Within HSE12, BaSrCrTaO6 (F-43m) (remark: not the ground state) is found to have a minimum optical phonon frequency ω_min at the Γ point (imaginary modes negative) of 90.48 1/cm.
Within r2SCAN, GaAl3P3Sb (Cm) (under 4 GPa) is found to have a minimum optical phonon frequency ω_min at the Γ point (imaginary modes negative) of 59.88 1/cm.